Simulation summary

* BaCu2Si (barium copper silicide) [P63/mmc]: DFT (LDA) calculated E_g 0.00 eV
* Y2Co3Ge [P63/mmc], (10-10) surface, 4.5 Å film: DFT (r2SCAN) average distance from each atom to its closest neighbor 2.466 Å, z_max − z_min of the slab's atomic positions 3.396 Å, smallest interatomic separation 2.206 Å